Computed values

Crystal & Symmetry & System & Theory & Remark & Electron effective mass [mₑ] & lab value \\
\hline
WSiO4 & I-4m2 & - & mBJ & doubtful & 2.17 & - \\
silica & Pccn & - & GGA-PBEsol & - & 0.51 & SiO2 (amorphous): electron mass 0.5 m_e (film, tunnelling effective mass, thermally grown thin oxide, Fowler-Nordheim tunnelling) \\
sodium disilicate & Ccc2 & (001) biaxial strain, ε = +1% & GLLB-SC & - & 0.57 & - \\
KO3Cl & R3m & - & r²SCAN & - & 1.41 & - \\